Formula, Functional, Remark, "Adatom adsorption energy at the lower step edge, referenced to the isolated atom (negative if bound) [eV]"
single Zn adatom at a close-packed step on vicinal Ir(100), r2SCAN+rVV10, this method missed its lab check on metal adatoms, -3.278
single Sb adatom at a close-packed step on vicinal Pt(100), DFT (PBEsol), not checked against measurements, -5.895
single Ta adatom at a close-packed step on vicinal Al(100), DFT (PBEsol), "the same calculation in r2SCAN+rVV10 missed its lab check on metal adatoms; the adatom is metastable, as it's lower once it enters or rearranges the surface", -6.399
single adatom of Pt at a step of type A (square microfacet) on Ag(111), r2SCAN+rVV10, "this method missed its lab check on metal adatoms; the adatom is metastable, as it's lower once it enters or rearranges the surface", -5.178
single adatom of In at a step of type A (square microfacet) on Re(0001), DFT (PBEsol), the same calculation in r2SCAN+rVV10 missed its lab check on metal adatoms, -4.025
"W/Os(0001) (single adatom, B step, triangular microfacet)", r2SCAN+rVV10, this method missed its lab check on metal adatoms, -7.550
a single Pd adatom at an A step (with a square microfacet) of Ni(111), RPBE, the same calculation in r2SCAN+rVV10 missed its lab check on metal adatoms, -3.381
single adatom of Co at a step of type A (square microfacet) on Au(111), RPBE, the same calculation in r2SCAN+rVV10 missed its lab check on metal adatoms, -3.031